DFT results

PBEsol run on ordered NbMo0.25W0.75B in Cm finished: electronic DOS in a window of about ±0.4 eV centered on the Fermi energy = 0.328 states/eV per atom, NbMoB–NbWB mixing energy (Cmcm endmembers as reference) = -0.479 meV atom⁻¹
HISS run on MoNbSe3Te in Pmn2_1, atomically thin sheet, 1 layer finished: calculated energy gap = 0.00 eV
HSE06 run on LiLa2FeO6 in R-3, Lu substituting for La, 12.5% Lu (remark: not the ground state) finished: calculated maximum gap around the Fermi energy = 2.677 eV, calculated energy gap between occupied and unoccupied states = 2.677 eV, net magnetic moment of the simulation cell (spin only) = 12 μ_B, maximum local spin moment = 2.707 μ_B
rVV10 run on Hf3Ta2S3Se7 in P3m1, I substituting for Se (site 4 of 7), 1 in 21 finished: substitutional energy = 0.28 eV
HSE06 run on InMn in P4/mmm (remark: doubtful) finished: atomic volume = 20.3 A^3/atom
PBEsol run on CaGaI3 in C2/m, (110)-oriented surface, 19.4 Å film finished: surface energy = 0.19 J/m²
vdW-DF2 run on CdTe3Zn2 in Imm2 finished: calculated energy gap = 0.67 eV
HSEsol run on Au4Bi4InSb2Sn in Pm (remark: doubtful: this method may have relaxed the cell to another structure than the given one) finished: electronic DOS in a window of about ±0.4 eV centered on the Fermi energy = 0.334 states/eV per atom
SevenNet-0 (machine-learned potential) run on La3Rh2Ga3 in P-62m finished: G_Hill = 7.16 GPa, Young's modulus E in the Hill approximation = 20.69 GPa, C11 = 71.88 GPa, C12 = 63.00 GPa, C13 = 57.99 GPa, C33 = 64.47 GPa
PBEsol run on ScInGa2N4 in R-3m, neutral Sc vacancy, 32-atom cell, from the pure elements (remark: doubtful) finished: E_form = 8.49 eV
TM run on Cl4Gd2S in C2/c, neutral sulfur-on-chlorine antisite defect (next to 2 Gd), 28-atom cell finished: net magnetic moment of the simulation cell (spin only) = 57 μ_B, maximum local spin moment = 6.763 μ_B
PBEsol run on As4Ba3Si2 in C2/c, (001)-oriented surface, 9.7 Å film finished: conduction band minimum below the vacuum level = 3.14 eV